| compound | space group | method | lattice constant a [Å] | lattice constant c [Å] |
|---|---|---|---|---|
| Ta4MoCr | P4/mmm | r²SCAN | 3.183 | 9.756 |
| Ba4PtPd2 | I-42d | r²SCAN | 9.761 | 9.758 |